First-principles data

[transition-state theory on rev-vdW-DF2//r2SCAN+rVV10] amorphous Si3N4 with 4.3 NH2 and 4.3 NH per nm², MoO2Cl2 adsorbed on a full inhibitor layer of benzenethiol (bound by PhSH + NH2* → C6H5S* + NH3; 3.4 per nm²), 1.16 nm² cell, gas at 10 Pa (remark: not checked against measurements; one patch of a glass that a learned potential made; the slab has a lower form; with estimated vibrations): log10 of the equilibrium fractional coverage by the intact molecule, ignoring reactions (400 °C) = -10.4
[transition-state theory on rev-vdW-DF2//r2SCAN+rVV10] amorphous WO₃, OH coverage 4.1 nm⁻² (native WOx model), bis(ethylcyclopentadienyl)ruthenium adsorbed on a full inhibitor layer of butylphosphonic acid (bound by BuPO3H2 + OH* → PC4H10O3* + H2O; 1.4 per nm²), 1.46 nm² supercell, gas pressure 10 Pa (remark: not checked against measurements; its electronic state is in doubt; one patch of a glass that a learned potential made; with estimated vibrations): log10 of the equilibrium fractional coverage by the intact molecule, ignoring reactions (250 °C) = -5.8
[transition-state theory on ωB97M-V//r2SCAN+rVV10] a-Ta₂O₅ (4.7 OH/nm²), HfCl4 adsorbed on a full inhibitor layer of acetylacetone (enol) (bound by Hacac + OH* → C5H7O2* + H2O; 3.1 per nm²), 1.27 nm² supercell, gas pressure 10 Pa (remark: not checked against measurements; one patch of a glass that a learned potential made; the slab has a lower form; with estimated vibrations): log10 of the equilibrium fractional coverage by the intact molecule, ignoring reactions (250 °C) = 0.0
[transition-state theory on r2SCAN+rVV10] Mo (110), bare, tricarbonyl(trimethylenemethane)ruthenium adsorbed on a full inhibitor layer of trimethoxy(propyl)silane (bound by Si(nPr)(OMe)3 → SiC5H13O2* + CH2O* + ½ H2; 2.0 per nm²), less one molecule per cell,, 1.54 nm² supercell, gas pressure 10 Pa (remark: not checked against measurements; the adsorbed molecule has taken so much charge that it has all but reacted; with estimated vibrations): log10 of the equilibrium fractional coverage by the intact molecule, ignoring reactions (250 °C) = 0.0
[transition-state theory on optB88-vdW//r2SCAN+rVV10] a-TiO₂ (4.1 OH/nm²), tetrakis(dimethylamido)hafnium adsorbed on a full inhibitor layer of acetylacetone (enol) (bound by Hacac + OH* → C5H7O2* + H2O; 2.0 per nm²), 1.46 nm² supercell, gas pressure 10 Pa (remark: not checked against measurements; one patch of a glass that a learned potential made; with estimated vibrations): log10 of the equilibrium fractional coverage by the intact molecule, ignoring reactions (250 °C) = -7.5
[transition-state theory on ωB97M-V//r2SCAN+rVV10] a-Al₂O₃ (7.2 OH/nm²), pinacolborane adsorbed, 1.11 nm² supercell, gas pressure 10 Pa (remark: not checked against measurements; includes a surface proton's move; one patch of a glass that a learned potential made; the slab has a lower form): log10 of the equilibrium fractional coverage by the intact molecule, ignoring reactions (250 °C) = -1.9
[transition-state theory on optB88-vdW//r2SCAN+rVV10] dried amorphous SiO2, with strained, exposed Si and 1.4 free OH per nm², MoCl5 adsorbed on a full inhibitor layer of aniline (bound by aniline → C6H6N* + H*; 1.4 per nm²), 1.45 nm² cell, gas at 10 Pa (remark: not checked against measurements; one patch of a glass that a learned potential made; the slab has a lower form; with estimated vibrations): log10 of the equilibrium fractional coverage by the intact molecule, ignoring reactions (400 °C) = -5.2
[transition-state theory on rev-vdW-DF2//r2SCAN+rVV10] bare TiN(100) surface, MoOF4 adsorbed on a full inhibitor layer of bis(dimethylamino)dimethylsilane (bound by SiMe2(NMe2)2 → SiC4H12N* + C2H6N*; 1.1 per nm²), less one molecule per cell,, 1.78 nm² supercell, gas pressure 10 Pa (remark: not checked against measurements; its electronic state is in doubt; with estimated vibrations): log10 of the equilibrium fractional coverage by the intact molecule, ignoring reactions (400 °C) = 0.0
[transition-state theory on rev-vdW-DF2//r2SCAN+rVV10] W (110), bare, bis(ethylbenzene)molybdenum adsorbed on a full inhibitor layer of trimethoxy(propyl)silane (bound by Si(nPr)(OMe)3 → SiC5H13O2* + CH2O* + ½ H2; 2.0 per nm²), 1.48 nm² supercell, gas pressure 10 Pa (remark: not checked against measurements; the reference layer relaxed to a lower form; with estimated vibrations): log10 of the equilibrium fractional coverage by the intact molecule, ignoring reactions (250 °C) = -8.0
[transition-state theory on rev-vdW-DF2//r2SCAN+rVV10] a-HfO₂ (6.7 OH/nm²), H2O adsorbed on a full inhibitor layer of butylphosphonic acid (bound by BuPO3H2 + OH* → PC4H10O3* + H2O; 3.3 per nm²), 1.19 nm² supercell, gas pressure 10 Pa (remark: r2SCAN+rVV10 missed its lab check on layers' densities and losses; includes a rearrangement of the surface; one patch of a glass that a learned potential made): log10 of the equilibrium fractional coverage by the intact molecule, ignoring reactions (250 °C) = -6.1
[transition-state theory on optB88-vdW//r2SCAN+rVV10] Ru (0001), bare, RuO4 adsorbed on a full inhibitor layer of 3-hexyne (bound by hexyne → C6H9* + ½ H2; 3.2 per nm²), 1.57 nm² supercell, gas pressure 10 Pa (remark: not checked against measurements; the adsorbed precursor is ionized, so this holds only at about one per cell; with estimated vibrations): log10 of the equilibrium fractional coverage by the intact molecule, ignoring reactions (250 °C) = -1.8
[transition-state theory on optB88-vdW//r2SCAN+rVV10] Cu (111), bare, tricarbonyl(trimethylenemethane)ruthenium adsorbed on a full inhibitor layer of ethanol (bound by EtOH → C2H5O* + ½ H2; 4.7 per nm²), less one molecule per cell,, 1.48 nm² supercell, gas pressure 10 Pa (remark: not checked against measurements; the inhibitors move aside, over an unknown barrier; with estimated vibrations): log10 of the equilibrium fractional coverage by the intact molecule, ignoring reactions (250 °C) = -7.2